Calculated properties

Calculations on a (110)-oriented surface of rock-salt SrO (No. 225) (9.0 Å film) with DFT-PBE yield an electron affinity χ of 1.40 eV. Experiment gives SrO (Fm-3m) an electron affinity of 1 eV.
Calculations on a (010) film of SiO2 (about 9 Å thick, with S for the outermost O) with DFT-PBE yield an electron affinity χ of 5.04 eV.
With DFT-PBE, we obtain for Cs2Ni2PdSe4 (C2/m) an E_form of -0.70 eV atom⁻¹.
With DFT-PBEsol, we obtain for substitutional carbon on the nitrogen site in Hf₃AlN (No. 63) (1 in 6) an energy of substitution of 2.05 eV.
Calculations on Al substituting for Mg in MgZnO2 (P4/mmm) (1 in 8) with DFT (r2SCAN) yield a unit cell dimension a of 3.007 Å, a unit-cell parameter c of 4.265 Å, a mean dopant-site bond length (CN = 6) of 1.985 Å and a ΔV/V (per-atom volumes) of 1.268 %.
Calculations on HfNbTiGeO8 (P222) with AM05 (remark: doubtful: the cells may be in different spin or electronic states, so their differences needn't come from the stated change) yield an electronic DOS in a window of about ±0.4 eV centered on the Fermi energy of 0.305 states/eV per atom, a spin polarization around the Fermi energy of 32.51 % and a highest spin moment of any atom of 0.380 μ_B.
Calculations on HfTa₂Ge₂Si₄ (No. 21) with DFT-PBEsol yield a compression modulus of 172 GPa.
Calculations on ordered Si₀.₅Ge₀.₅ (No. 6) with DFT-PBE yield an E_form of 0.02 eV atom⁻¹.